When BeLi2GeS4 (I-4, #82) is calculated with r²SCAN shifted to the HSE06 gap, the onset of direct absorption at 1 per μm is 4.28 eV, the calculated onset above band gap is 0.39 eV, the onset of direct absorption at 10 per μm is 4.35 eV, the direct absorption at 589 nm is 0.00 per μm and the efficiency of an ideal solar cell 0.5 μm thick by direct absorption is 0.0 %.